Calculated properties

Formula  Space group  System  Method  Result
ordered HfMo$_{0.5}$W$_{0.5}$N$_2$  No. 187  1/1 SL  r²SCAN  density of states within about 0.4 eV of the Fermi energy 0.429 states/eV per atom
Pt  No. 139  -  PBEsol  density of states within about 0.4 eV of the Fermi energy 1.066 states/eV per atom
IrNiCu$_2$  No. 156  -  LDA  density of states within about 0.4 eV of the Fermi energy 1.101 states/eV per atom; highest spin moment of any atom 0.000 μ_B
fluorite-type CoSi2  Fm-3m  -  PBE  density of states within about 0.4 eV of the Fermi energy 0.363 states/eV per atom